When the gas-phase EI fragmentation pathway GeH(NH2)3 + e⁻ → [GeH(NH2)2]⁺ + NH2 + 2e⁻ is calculated with ωB97M-V//ωB97X-D3(BJ) (remark: not checked against measurements), the thermochemical threshold energy at 0 K is 9.94 eV.
When the gas-phase dissociative electron attachment e⁻ + MoO2Cl2(NHMe2) → MoOCl2(NHMe2) + O⁻ is calculated with r²SCAN-D4//ωB97X-D3(BJ) (remark: not checked against measurements; a ground state's spin is unsure), the thermochemical threshold energy at 0 K is 4.48 eV.